Crystal; System; Functional; Remark; Bader atomic charge of the O atom taking part in the reaction, at the transition state [e]; Bader atomic charge of the H atom taking part in the reaction, at the transition state [e]; Bader atomic charge of the Si atom taking part in the reaction, at the transition state [e]; Bader atomic charge of the N atom taking part in the reaction, at the transition state [e]
methylated amorphous SiO2 (a model of SiOCH), with 2.8 Si-CH3 and 1.4 OH per nm²; reaction O-H* + SiMe3(NMe2) → O-SiMe3* + HNMe2 (SiMe3(NMe2) = (dimethylamino)trimethylsilane), 1.45 nm² cell; r2SCAN+rVV10; "one patch of a glass that a learned potential made; the slab may have a lower form"; -1.60; 0.51; 2.98; -1.35